{"formula": "CeRu3B2", "sg": "P6/mmm", "case": "(10-11) surface", "xc": "DFT-r2SCAN", "surface energy [J/m²]": 2.29}
{"formula": "Ga7AsSe20", "sg": "Cm", "case": "(001) surface", "xc": "r²SCAN+rVV10", "surface energy [J/m²]": 0.21}
{"formula": "ordered Mg0.2Zn0.8O", "sg": "P3m1, No. 156", "case": "(10-10) slab", "xc": "DFT-r2SCAN", "surface energy [J/m²]": 1.20}
{"formula": "Ho3Co4Ga4", "sg": "Immm", "case": "(121) surface", "xc": "DFT-r2SCAN", "surface energy [J/m²]": 1.27}
{"formula": "wurtzite indium(III) phosphide", "case": "(21-30) slab", "xc": "r²SCAN+rVV10", "surface energy [J/m²]": 0.77, "measured": "InP (F-43m): surface energy 0.86 J/m² ((110) face, fracture surface energy)"}
{"formula": "La5As4Te", "sg": "Immm, No. 71", "case": "(001) slab", "xc": "r²SCAN+rVV10", "surface energy [J/m²]": 0.92}
{"formula": "Fe5Ga2Si", "sg": "P4/mmm, No. 123", "case": "(100) slab", "xc": "DFT-r2SCAN", "surface energy [J/m²]": 1.45}
{"formula": "Y2PbO", "sg": "I-42d, No. 122", "case": "(101) slab", "xc": "DFT-r2SCAN", "surface energy [J/m²]": 0.82}